Q: What does PBEsol ΔSCF on r2SCAN+rVV10 geometries give for a C atom (bonded to H, 2 C and Ir; one of 7 alike) of intact adsorbed (1,5-cyclooctadiene)(ethylcyclopentadienyl)iridium on (111) surface of iridium with 25% of its fcc hollows occupied by oxygen in a 2×2 superstructure (θ = 0.98 nm⁻²) (remark: not checked against measurements; the hole is probably overscreened in this small cell; a charge-transfer final state, so the main line may lie higher)?
A: The core-level C 1s binding-energy shift (relative to C bonded to H, 2 C and Ir in gaseous Ir(EtCp)(cod), a mean over 7 such atoms, after adding the adsorbate-free surface's work function) is 0.66 eV.

Task: estimate the r2SCAN ΔSCF on r2SCAN+rVV10 geometries result for a C atom (in C7H9O2Si; bonded to 3 H and O) of the adsorbed product of the step O-SiPh(OMe)2* + H2O → O-SiPh(OH)(OMe)* + MeOH (earlier: SiPh(OMe)3 binds at O-H and loses OMe as MeOH) on α-cristobalite SiO2(101) with 4.9 single silanols per nm² (coverage 0.61 per nm²) (remark: not checked against measurements; the product may have lower forms).
Answer: C 1s core-level shift vs. C bonded to 3 H and O in gas-phase SiPh(OMe)3 -0.14 eV

Q: What does RPBE ΔSCF on r2SCAN+rVV10 geometries give for a C atom (bonded to 3 H and N, and to Ru of the surface; one of 2 alike) of intact adsorbed Ta(NMe2)5 on Ru(0001) (clean surface) (θ = 0.99 nm⁻²) (remark: not checked against measurements; at best metastable, as a reacted form is lower)?
A: The C 1s XPS chemical shift vs. C bonded to 3 H and N in gas-phase Ta[N(CH3)2]5 (adsorbate-free surface work function added) is -0.61 eV.

Q: What does HSE06 ΔSCF on r2SCAN+rVV10 geometries give for a C atom (in CF2; bonded to 2 F, and to N of the surface) of reacted CF4 (split into CF2 (on N) and 2 × F (on Si)) on adsorbate-free β-Si<sub>3</sub>N<sub>4</sub>(0001) (θ = 0.67 nm⁻²) (remark: not checked against measurements; the surface is metastable, as it has a lower form; other products may be lower; less sure, as electrons probably drifted into a level that the hole pulls down)?
A: The carbon 1s core-electron binding energy shift (ΔCEBE) from C bonded to 4 F in gaseous CF<sub>4</sub> is -5.41 eV.

Q: What does r2SCAN ΔSCF on r2SCAN+rVV10 geometries give for a C atom (bonded to 3 H and C) of intact adsorbed acetic acid on fluorinated monoclinic HfO<sub>2</sub>(001) surface with 7.6 bridging F atoms per nm² (θ = 0.95 nm⁻²) (remark: not checked against measurements; one of several forms of this termination; the surface is metastable, as it has a lower form)?
A: The C 1s BE shift (reference: C attached to C and 3 H in AcOH vapor) is -0.03 eV, the initial-state contribution to the C 1s core-level shift relative to C bonded to 3 H and C in gas-phase AcOH is 0.96 eV and the core-hole screening contribution to the C 1s binding energy shift with respect to C bound to 3 H and another C in gaseous AcOH is -0.99 eV.

Q: What does PBEsol ΔSCF on r2SCAN+rVV10 geometries give for a C atom (in C2H4; bonded to 2 H and C, and to C of the surface) of reacted C2H4 (turned into C3H7 (with CH3 from the slab, on Si)) on silicon (111) surface with one CH<sub>3</sub> bonded to every outermost atom (θ = 0.87 nm⁻²) (remark: not checked against measurements; other products may be lower)?
A: The C 1s BE shift (reference: C attached to C and 2 H in C<sub>2</sub>H<sub>4</sub> vapor) is -1.96 eV.

Q: What does HSE06 ΔSCF on r2SCAN+rVV10 geometries give for a C atom (in C8H13Pt; bonded to H, 2 C and Pt; one of 2 alike) of reacted Pt(MeCp)Me3 (split into C8H13Pt (on Ga and N) and CH3 (on Ga)) on clean GaN(10-10) (θ = 1.01 nm⁻²) (remark: not checked against measurements; other products may be lower)?
A: The core-level C 1s binding-energy shift (relative to C bonded to H, 2 C and Pt in gaseous Pt(MeCp)Me3, a mean over 4 such atoms) is -0.37 eV.

Task: estimate the HSE06 ΔSCF on r2SCAN geometries result for calcium replacing silicon in 4H-silicon carbide in No. 186 (4H polytype, charge -2, on the Si site with 4 C at 1.88 to 1.89 Å, atom: C with 3 Si at 1.79 to 1.80 Å and 1 Ca at 2.24 Å, 2.2 Å from the defect) (remark: such values missed their lab check).
Answer: C 1s XPS chemical shift vs. the equivalent site in the defect-free crystal -2.29 eV and C 1s BE shift referenced to the mean over C sites in the pristine host -2.32 eV

Q: What does PBEsol ΔSCF on r2SCAN+rVV10 geometries give for a C atom (in C4H12NSi; bonded to 2 H, N and C; one of 2 alike) of the adsorbed product of the step N-H* + SiH2(NEt2)2 → N-SiH2(NEt2)* + HNEt2 on (111) face of TiN with NH filling all positions of the missing next nitrogen layer (θ = 1.08 nm⁻²) (remark: not checked against measurements; an idealized termination; the product may have lower forms; the hole is probably overscreened in this small cell)?
A: The core-level C 1s binding-energy shift (relative to C bonded to 2 H, N and C in gaseous SiH2(NEt2)2, after adding the adsorbate-free surface's work function) is -1.63 eV.

Task: estimate the HSE06 ΔSCF on r2SCAN+rVV10 geometries result for a C atom (in C4H10AlO; bonded to 3 H and Al, and to Al of the surface) of reacted AlMe2(OiPr) (split into C4H10AlO (on Al and O) and CH3 (on Al)) on bare alpha-Al<sub>2</sub>O<sub>3</sub> (0001) (θ = 0.73 nm⁻²) (remark: not checked against measurements; other products may be lower).
Answer: C 1s core-electron binding energy shift (ΔCEBE) relative to C attached to 3 H and Al in an isolated (CH3)2AlOCH(CH3)2 molecule 0.18 eV

Task: estimate the HSE06 ΔSCF on r2SCAN+rVV10 geometries result for a C atom (bonded to 3 H and N; one of 3 alike) of intact adsorbed NMe3 on pristine (-111) facet of m-ZrO<sub>2</sub> (θ = 0.75 nm⁻²) (remark: not checked against measurements).
Answer: core-level C 1s binding-energy shift (relative to C bonded to 3 H and N in gaseous NMe3) -0.10 eV

Q: What does PBEsol ΔSCF on r2SCAN+rVV10 geometries give for a C atom (bonded to H and 2 C, and to W of the surface; one of 3 alike) of intact adsorbed aniline on W(110) (clean surface) (θ = 0.88 nm⁻²) (remark: not checked against measurements)?
A: The core-level C 1s binding-energy shift (relative to C bonded to H and 2 C in gaseous aniline, a mean over 3 such atoms, after adding the adsorbate-free surface's work function) is -0.66 eV.

Task: estimate the PBEsol ΔSCF on HSE06 geometries result for a C atom (bonded to 1 C at 1.68 Å and 4 Si at 1.79 to 1.92 Å; 2.0 Å from the defect's centre; 1.5 Å into the 4H-SiC from the interface at the Si face (0001) of 4H-SiC) at a C dangling bond (backed by three Si, a C adatom over a second-layer C) with added H (charge +2; 0.5 Å into the amorphous SiO2 from the interface at the Si face (0001) of 4H-SiC) in a stack of SiO<sub>2</sub> on the polar planes of SiC (4H polytype, model 2) (remark: atoms' shifts narrowly missed their lab check; one small model of the interface; the defect has rebonded away from its first site).
Answer: shift in the carbon 1s core-electron binding energy from its mean inside the pristine 4H-SiC 1.99 eV, C 1s binding energy shift due to initial-state effects, relative to the line averaged over the 4H-SiC interior before the defect is introduced 1.91 eV and screening contribution to the C 1s binding-energy shift, referenced to the average peak position inside the 4H-SiC without the defect 0.08 eV

Task: estimate the r2SCAN ΔSCF on r2SCAN+rVV10 geometries result for a C atom (bonded to 3 H and N; one of 4 alike) of intact adsorbed Mo(NtBu)2(NMe2)2 on bare Mo(110) (coverage 0.65 per nm²) (remark: not checked against measurements; at best metastable, as a reacted form is lower).
Answer: core-level C 1s binding-energy shift (relative to C bonded to 3 H and N in gaseous Mo(NtBu)2(NMe2)2, after adding the adsorbate-free surface's work function) -0.67 eV, initial-state part of the C 1s shift (relative to C bonded to 3 H and N in gaseous Mo(NtBu)2(NMe2)2, after adding the adsorbate-free surface's work function) 1.79 eV and final-state (screening) part of the C 1s shift (relative to C bonded to 3 H and N in gaseous Mo(NtBu)2(NMe2)2, after adding the adsorbate-free surface's work function) -2.46 eV

Q: What does HSE06 ΔSCF on r2SCAN+rVV10 geometries give for a C atom (bonded to 3 H and N; one of 6 alike) of intact adsorbed HfCp(NMe2)3 on bare Ge(100) p(2×2) surface with tilted dimers (θ = 0.78 nm⁻²) (remark: not checked against measurements; partly dissociated, with a bond stretched by over 18%)?
A: The ΔBE(C 1s) vs. C bonded to 3 H and 1 N in HfCp(NMe2)3(g) is -0.24 eV.